Computed values

Compound & Symmetry & Case & Functional & Remark & Result \\
\hline
MgGa3 & P63/mmc & Al substituting for Mg, 1 in 6 & r2SCAN & doubtful & substitution energy 0.79 eV \\
tausonite (TiSrO$_3$) & - & point defect N$_{O}$, 1 of 24 replaced & PBEsol+U & - & total magnetization of the cell 1 Bohr magnetons; maximum local spin moment 0.524 Bohr magnetons \\